DFT results

According to GGA-PBE, B2 VRu has a bulk elastic modulus of 243 GPa. According to r2SCANh, NaBiMo2O8 (I-4) has an atomic volume of 13.1 Å3/atom.